Simulation summary

compound	space group	system	functional	remark	result
h-WO3	#191	-	DFT (PBE)	doubtful	directionally averaged hole effective mass (harmonic mean) 1.941 mₑ
ordered Ge0.5Si2.5N4	#6	(001) in-plane biaxial strain of +0.75%	DFT (PBE)	-	directionally averaged hole effective mass (harmonic mean) 1.074 mₑ; E_strain 1.616 meV atom⁻¹; average in-plane stress (tensile positive) 3.159 GPa